First-principles data

1. amorphous InGaZnO4 with 6.9 OH per nm², C atom (bonded to 3 H and C; one of 3 alike) of intact adsorbed GaEt3, coverage 0.86 per nm²: PBEsol ΔSCF on r²SCAN+rVV10 geometries (remark: its lab check passed, but had no case like this; one small patch, and a learned potential made the glass; the surface is metastable, as it has a lower form) C 1s binding energy (referenced to the vacuum level of the adsorbate-free surface, calibrated to one measured line) 289.16 eV
2. gas-phase reaction AgCp + H2O → Ag(OH) + CpH: ωB97M-V//PBE0-D3(BJ) (remark: not checked against measurements) reaction enthalpy at 298 K 58.3 kJ/mol, G(products) − G(reactants) at 298 K and 1 bar 57 kJ/mol, G(products) − G(reactants) at 500 K and 1 bar 55 kJ/mol, G(products) − G(reactants) at 700 K and 1 bar 53 kJ/mol
3. aqueous cleavage of the Al-N bond of [Al(OH)3-NH2]⁻ (a cluster model of AlN in an alkali) by HF with H3O⁺, 3 more waters included explicitly, 1 mol dm⁻³ etchant with its components already associated, metal first takes up the new ligand: ωB97M-V/SMD//B3LYP-D4 (remark: this method missed its lab check; includes the metal's uptake of water; the metal may hold too few waters) Gibbs free energy of the reactant complex relative to the separated reactants at 25 °C -131.8 kJ/mol, Gibbs energy change at 25 °C on going from the separated reactants to transition state 1 (Al-F formation accompanied by 3 H transfers) -112.6 kJ/mol, ΔG(INT) relative to isolated reactants (bond unbroken, new metal-bound group other than H₂O, T = 25 °C) -173.3 kJ/mol, G(TS2) − G(separated reactants) for the Al–N bond-breaking step at 25 °C -145.3 kJ/mol, Gibbs free energy change from the separated reactants to the product complex at 25 °C -184.2 kJ/mol
4. wurtzite-structure Zn₀.₆₇Mg₀.₃₃O with 2.08% cation-site occupancy by titanium and 2.08% charge-compensating metal-site vacancies, relaxed lattice parameters and positions (zero stress), one Zn₃₀Mg₁₆TiO₄₈ SQS, no configurational averaging: DFT-r2SCAN (remark: the same calculation in HSE06 missed its lab check) calculated energy band gap (counting any defect levels) 1.8 eV
5. α-As₂Te₃ [C2/m, #12], C_As, 4i Wyckoff site, 3 Te neighbours, mean distance 2.67 Å: G0W0@r²SCAN + r²SCAN+rVV10 relaxation energies (remark: a lower state may be missing; spin-orbit coupling matters here, and is left out; a charge may not be stable; not converged with the cell's size; not checked against measurements) (0/−1) charge transition level above the VBM 0.67 eV
6. tetragonal (P42/nmc) Hf0.5Zr0.5O2 with Fe on 18.8% of the cation sites and compensating vacancies on 4.69% of the O sites, stress-free, one quasi-random Hf13Zr13Fe6O61 cell: HSE06 on r²SCAN+rVV10 geometries (remark: not checked against measurements; the tetragonal cell is distorted, and is tetragonal only on average) calculated energy band gap (counting any defect levels) 3.5 eV
7. anatase TiO₂ co-doped with 1 Mg on Ti and 2 F on O sites per 8 formula units, lowest-energy configuration found, zero stress: HSE06 on r²SCAN+rVV10 geometries (remark: the same calculation in r2SCAN+rVV10 missed its lab check; these methods wrongly put other TiO2 phases below rutile) energy with the rutile phase taken as zero -20.7 meV per formula unit
8. the reaction Co(CH3CH(CH2)CH3)(tmeda)Cl* + H* → Co(tmeda)Cl* + CH3CH(CH3)CH3* on Al/Co-terminated CoAl(110), tmeda: tetramethylethylenediamine: r²SCAN+rVV10//rev-vdW-DF2 (remark: this method puts whole depositions too far uphill; a bond is so stretched that an adsorbate may be little more than its pieces; the energy of spin polarization is rev-vdW-DF2's; the slab's lower magnetic state isn't used) energy of reaction with all species adsorbed separately -0.52 eV
9. Ge [Fd3̄m, #227], sheared along [112̄] on the (111) plane with hydrostatic pressure held at 8 GPa, remaining stresses relaxed, stress and strain referenced to the hydrostatically compressed crystal: DFT-r2SCAN d(Ge–Ge) (most elongated Ge–Ge bond, shear strain γ = 0%) 2.387 Å, d(Ge–Ge) (most elongated Ge–Ge bond, shear strain γ = 1.4%) 2.389 Å, d(Ge–Ge) (most elongated Ge–Ge bond, shear strain γ = 3.5%) 2.393 Å, d(Ge–Ge) (most elongated Ge–Ge bond, shear strain γ = 7%) 2.400 Å, d(Ge–Ge) (most elongated Ge–Ge bond, shear strain γ = 10.5%) 2.405 Å, d(Ge–Ge) (most elongated Ge–Ge bond, shear strain γ = 14%) 2.410 Å
10. Sr-doped ferroelectric ZrO₂ (Pca21, 6.25% cation substitution, 3.12% of O sites vacant for charge compensation) with dopants filling adjacent (001) cation planes one after another, uniform P → −P switching, polar ↔ spacer layer conversion, unstressed Zr₃₀Sr₂O₆₂ cell: DFT-r2SCAN (remark: not checked against measurements) ferroelectric switching energy barrier 68.5 meV per formula unit, energy offset of the reversed-polarization state from the starting state, without dopant migration 54.0 meV per formula unit, ferroelectric polarization P_s along c, half of the total reversal 2P_s 42.9 μC/cm2
11. loss of Br⁻ from SiHBr₂ on gas-phase electron attachment to leave neutral SiHBr: B2GP-PLYP-D3(BJ)//ωB97X-D3(BJ) (remark: not checked against measurements) thermochemical onset at 0 K -0.55 eV
12. reaction of [SiH(OH)(BH₃)(SiH₃)]⁻ with H₂O₂ in water to give [Si(OH)₂(BH₃)(SiH₃)]⁻ and H₂O, 1 mol dm⁻³ in pure water, undissociated forms, no explicit solvent: DLPNO-CCSD(T)/CBS//B3LYP-D4 plus ωB97M-V/SMD solvation (remark: checked against only a few measurements) reaction free energy at 25 °C -443.2 kJ/mol